Simulation summary

HISS predicts that a Ge dangling bond (backed by two Si and one Ge) with added OH near the interface of SiO2 on relaxed Si0.75Ge0.25(001) (located in Si<sub>0.75</sub>Ge<sub>0.25</sub>, interface 1 at a distance of 0.9 Å) (remark: one site in one model; the site was built around H, so may be tight; a lower structure may be missing; not checked against measurements) has a ΔE<sub>pass</sub> vs. O<sub>2</sub> and H<sub>2</sub> molecules, Fermi level at the Si<sub>0.75</sub>Ge<sub>0.25</sub> midgap (exothermic < 0) of -3.70 eV and a ΔE<sub>pass</sub> for H<sub>2</sub>O → 1/2 H<sub>2</sub> passivation (exothermic < 0), E<sub>F</sub> at midgap of Si<sub>0.75</sub>Ge<sub>0.25</sub> of -0.94 eV.